DFT results

PBE+U predicts that Na$_{2}$CrP$_{2}$O$_{8}$ (Pba2) has a net magnetic moment of 0.15 μB per atom.